First-principles data

According to r2SCAN on r2SCAN+rVV10 geometries, reacted CF2 (turned into CHF2 (with H from the slab, on C)) on CH₃-functionalized a-SiO₂ with 4.1 Si-CH₃ sites per nm² (0.69 nm⁻² coverage) (remark: one small patch, and a learned potential made the glass; other products may be lower) has an adsorbate-induced vacuum level shift relative to the adsorbate-free surface of 0.33 eV.
At the RPBE on r2SCAN geometries level, interstitial carbon at an intrinsic stacking fault on the (111) plane of Pt (No. 225) (remark: not checked against measurements) shows a defect–fault interaction energy at the energetically preferred fault site, negative if attractive of -0.173 eV.
At the harmonic transition-state theory on rev-vdW-DF2 level, c-[C(C(C)(CH₂))CCHC(CH₂)CHCH]* + O* → c-[C(C(C)(CH₂))CCC(CH₂)CHCH]* + OH* on Ru(10-15) (remark: this method missed its lab check on barriers) shows a log10(k_rev/s⁻¹) at 300 °C, per site at unit coverages of 2.6.
According to r2SCAN + SOC + Boltzmann transport with a constant relaxation time, Ni1 P1 Ta1 (No. 62) (r2SCAN cell and atomic positions, with c > a > b) (remark: the same calculation in r2SCAN missed its lab check on Hall coefficients for a constant mean free path) has a weak-field ordinary Hall coefficient at 295 K with the magnetic field along the a axis of 15.3 ×10⁻¹⁰ m³/C, a normal Hall coefficient at 295 K (low field along b, negative for n-type conduction) of 12.4 ×10⁻¹⁰ m³/C, a weak-field ordinary Hall constant at 295 K for a c-axis field (positive if hole-like) of -65.8 ×10⁻¹⁰ m³/C and a direction-averaged ordinary low-field Hall coefficient RH at 295 K (negative for electrons) of -12.7 ×10⁻¹⁰ m³/C.
At the r2SCAN meta-GGA level, Co on the Si site at the coincidence interface between B20 CoSi(001) and Ti-terminated TiN(111) (substituting on the most open Si site, one antisite atom per 1.15 nm², matched at 6:15 surface cells, rotated by 0°, TiN strained by 1.5% and -2.4%) (remark: not checked against measurements; an idealized interface, with no sites tried inside the TiN; the host has moments that may be an artifact; the interface was relaxed in a higher electronic state) shows an E_seg relative to a substitutional site in bulk CoSi (negative if bound) of -0.86 eV.
According to PBEsol ΔSCF on r2SCAN geometries, the H–Al complex (Hᵢ–Al_Zr) in monoclinic ZrO₂ (charge 0, atom: Al with 6 O at 1.87 to 2.13 Å, part of the defect) (remark: such values missed their lab check, which had only other elements) has an Al 2p core-level binding energy shift relative to substitutional Al on the Zr site in charge state -1 of 0.14 eV.
At the optB88-vdW//rev-vdW-DF2 level, Hf(N(CH3)2)3 adsorbed on Hf/N-terminated HfN(100) (remark: the same calculation in rev-vdW-DF2 missed its lab check; the program warned about an electronic state) shows a formation energy relative to Hf(s), CH₄(g), NH₃(g) and H₂(g) of 1.27 eV.
At the a mean-field microkinetic model on rev-vdW-DF2 (worse than guessing on published processes) level, thermal ALD of RhAl on Al/Rh-terminated RhAl(110) from RhCp(CO)2, then Al(CH3)2Cl, then H2 (doses: 10 Pa for 2 s then 100 Pa for 10 s then 100 Pa for 10 s, with 5 s purges) (remark: this model missed its lab check; the model has no sink for the precursor's carbon, so any that stays limits growth; by-products leave only because the model's crowding weakens their binding; self-limited growth) shows a net areal density of Al atoms added per cycle at 200 °C of 2.6 atoms/nm², a net areal density of Rh atoms added per cycle at 200 °C of 2.6 atoms/nm², a net areal density of Al atoms added per cycle at 300 °C of 4.5 atoms/nm², a net areal density of Rh atoms added per cycle at 300 °C of 4.4 atoms/nm², a net areal density of Al atoms added per cycle at 400 °C of 5.8 atoms/nm² and a net areal density of Rh atoms added per cycle at 400 °C of 5.3 atoms/nm².
At the r2SCAN on r2SCAN+rVV10 geometries level, the 2H polytype of WSe₂ (P63/mmc) with niobium replacing 12.5% of the tungsten (2.0×10²¹ dopant atoms per cm³) (bulk layered phase, periodic dopants (q = 0), cell fixed to the undoped r2SCAN+rVV10 lattice) (remark: the same calculation in HSE06 missed its lab check) shows a relative change in the optical effective mass due to spin-orbit coupling for the undoped host at the same hole density in the rigid-band approximation of 9 %.
According to HSE06 on r2SCAN geometries, an O atom (bonded to 1 In and 2 Ga; 3.11 Å from the defect) at an O vacancy (charge 0; the missing O was bonded to 1 In, 1 Ga and 1 Zn; nearest metals Ga at 1.5 Å, In at 1.7 Å, Zn at 2.0 Å, Ga at 3.1 Å and Zn at 3.5 Å) in a-In–Ga–Zn–O with cation ratio In:Ga:Zn = 2:1:1 (remark: such values missed their lab check; a learned potential made the glass) has an oxygen-17 quadrupolar coupling C_Q of 4.27 MHz.
At the r2SCAN+rVV10//rev-vdW-DF2 level, H loss from adsorbed Si₃H₈ to give SiH₃SiHSiH₃* and H* on the Ni/Si termination of NiSi(111) in the presence of preadsorbed Si (2.6 atoms nm⁻²) (A = 1.16 nm²) (remark: the same calculation in rev-vdW-DF2 missed its lab check on clean surfaces' barriers) shows an activation energy (Ea) relative to the adsorbed reactant state of 0.19 eV, a transition-state energy relative to the separately adsorbed products of 1.20 eV and a transition-state energy referenced to the vapor-phase reactant of -0.30 eV.
According to transition-state theory on rev-vdW-DF2//r2SCAN+rVV10, the reaction HfCl4 → HfCl3* + Cl* on amorphous Al₂O₃ surface with 7.2 F atoms per nm² (A = 1.11 nm², P = 10 Pa) (remark: this method missed its lab check on sticking probabilities; an unconfirmed saddle; includes a rearrangement of the surface; one patch of a glass that a learned potential made; the slab has a lower form; with estimated vibrations) has an Arrhenius activation energy for reaction from the adsorbed state (250 °C) of 0.23 eV, a lg(k/s⁻¹) for the reaction starting from the adsorbed state, 250 °C of 10.7 and a log10 of the forward turnover frequency in s⁻¹ at 250 °C, neglecting the reverse reaction of 4.1.
According to ωB97M-V//ωB97X-D3(BJ), the dissociation of ReO₂F₂⁻ into ReOF₂⁻ and O in the gas phase (remark: not checked against measurements; a ground state's spin is unsure) has a ΔE_diss(0 K) of 6.52 eV.
At the r2SCAN+rVV10 level, an unsupported 6-cation-layer (001) slab cleaved from ferroelectric o-Hf₀.₅Zr₀.₅O₂ (Pca21) (polar axis c, Hf and Zr in alternate planes, with 2 × (O added as a peroxide) on each face per 26 Å² cell, faces named by its polarization as cut) (remark: not checked against measurements; the film left that phase as it relaxed, and what it became depends on the search) shows a mean metal–ligand bond distance ⟨d⟩ in metal layer 1 numbered from the positive polar face of 2.153 angstrom, a mean metal–ligand bond distance ⟨d⟩ in metal layer 2 numbered from the positive polar face of 2.133 angstrom, a mean metal–ligand bond distance ⟨d⟩ in metal layer 3 numbered from the positive polar face of 2.131 angstrom, a mean metal–ligand bond distance ⟨d⟩ in metal layer 4 numbered from the positive polar face of 2.131 angstrom, a mean metal–ligand bond distance ⟨d⟩ in metal layer 5 numbered from the positive polar face of 2.128 angstrom and a mean metal–ligand bond distance ⟨d⟩ in metal layer 6 numbered from the positive polar face of 2.109 angstrom.
According to HISS, missing O atom with F added, near the boundary of amorphous HfO₂ on amorphous InGa₃Zn₂O₈ (0.1 Å from interface 2 on the amorphous HfO₂ side) (remark: one site in one model; the defect moves or rebonds away from this site; a lower structure may be missing; not checked against measurements) has a passivation reaction energy referenced to F₂ molecules, with the Fermi level at mid-gap of amorphous InGa₃Zn₂O₈ (negative = exothermic) of -2.23 eV and a passivation energy relative to HF less 1/2 H₂, EF at midgap of amorphous InGa₃Zn₂O₈ (negative if exothermic) of 0.81 eV.
According to HSE06//r2SCAN+rVV10, a rearranged form of fluorinated β-Ga2O3(010), with terminal F and bridging F, after replacing 0.7 O per nm² by 2 F each (cell area 1.37 nm²) has a modification-induced vacuum level shift, measured against the potential deep inside the slab of -0.04 eV.
According to rev-vdW-DF2, the band of the rock of CH3 bonded to Si (mixed with the antisymmetric Si-C stretch of CH3 bonded to Si; the 2nd highest in wavenumber of 3 such; 2 modes per cell) at the reacting site after the step N-H* + SiMe3Cl → N-SiMe3* + HCl on β-Si₃N₄(0001) with surface densities of 6.0 nm⁻² for NH₂ and 6.0 nm⁻² for NH (simulation cell of 1.5 nm²) (remark: not checked against measurements; the product may have lower forms) has an IR intensity per cell from the dynamic dipole normal to the surface of 3.2 km/mol.
At the HSE06//r2SCAN+rVV10 level, wurtzite ZnO(10-10) (initially clean) at a coverage of 8.9 HBr/nm² (cell area 1.34 nm²) (remark: a rebuilt layer, which a real surface needn't reach) shows an E_VBM − E_vac for the upper half of the slab of -8.09 eV and a lowest unoccupied eigenvalue of the upper half of the slab, aligned to the vacuum level of -4.43 eV.
According to r2SCAN + SOC + Boltzmann transport with a constant mean free path, Ge6 Ir7 Sc4 (No. 229) (r2SCAN-relaxed structure) (remark: the same calculation in r2SCAN missed its lab check) has a Hall carrier concentration nH at 295 K (from the magnitude of the mean RH) of 31.0 ×10²² cm⁻³ and a μH/λ at 295 K (mean free path λ in nm) of 0.0787 cm²/Vs.
According to r2SCAN meta-GGA, vacancy-assisted Ru migration in Hf (No. 194) (substituting for Hf, as a complex with a vacant Hf site) (remark: not checked against measurements) has an activation energy for migration within the (001) plane of 0.86 eV, an upper bound on the migration barrier for three-dimensional diffusion of 0.93 eV, an energy of the highest solute–vacancy exchange transition state above the lowest-energy solute–vacancy pair of 0.86 eV and an Eb(solute–vacancy), with Eb > 0 for attraction of 0.17 eV.
At the RPBE ΔSCF on r2SCAN+rVV10 geometries level, an F atom (bonded to Mo, and to Ti of the surface; one of 3 alike) of intact adsorbed MoF6 on clean (001) face of TiSi₂ in the C54 structure (0.64 nm⁻² coverage) (remark: not checked against measurements; the thin slab distorts; the surface is metastable, as it has a lower form; partly dissociated, with a bond stretched by over 18%; at best metastable, as a reacted form is lower; a bond of the surface opens) shows a F 1s binding energy plus the adsorbate-free surface's work function minus the 1s binding energy of F bonded to Mo in gaseous MoF₆ of -5.07 eV.
According to PBE0-D3(BJ)//ωB97X-D3(BJ), B⁻ production from gas-phase BF by electron attachment with F atom loss (remark: not checked against measurements) has a thermodynamic energy threshold E_thr at 0 K of 7.21 eV.
At the r2SCAN+rVV10 level, a C atom (bonded to H and 2 C) of gaseous propene (isolated gas-phase molecule) shows an internuclear distance of the carbon-hydrogen bond of 1.09 angstrom, a shortest C–C bond length of 1.33 angstrom and a d_max(C–C) of 1.49 angstrom.
At the PBEsol on HSE06 geometries level, the model's only Si atom bonded to three C and one H in the 4H-SiC in a stack of SiO₂ on the {0001} faces of 4H-SiC (structural model 3) (remark: atoms' shifts narrowly missed their lab check; one small model of the interface; the frozen core made Si's shifts 12% too large in test molecules) shows an initial-state Si 2p binding-energy shift (relative to the mean line inside the 4H-SiC) of -0.31 eV.